Computed values

We ran r2SCAN on an O vacancy with added F near the interface of HfO2/SiO2 on Si0.75Ge0.25(001) strained to Si (in amorphous SiO<sub>2</sub>, 0.1 Å from interface 1, where SiO<sub>2</sub> meets the top (001) surface of Si<sub>0.75</sub>Ge<sub>0.25</sub>) (remark: one site in one model; the same calculation in HSE06 missed its lab check) and found that its transition level above valence band of Si0.75Ge0.25 (+1/-1) is 0.28 eV.
When an O vacancy near the interface of SiO<sub>2</sub> on Si-strained Si<sub>0.75</sub>Ge<sub>0.25</sub>(001) (2.7 Å deep in the a-SiO<sub>2</sub> layer measured from interface 1, bonded to 2 Si) is calculated with TASK (remark: one site in one model; one charge is only metastable; not converged with the cell's size; the same calculation in HSE06 missed its lab check), the transition level above valence band of Si0.75Ge0.25 (+2/+1) is -1.05 eV and the transition level above valence band of Si0.75Ge0.25 (+2/0) is -2.18 eV.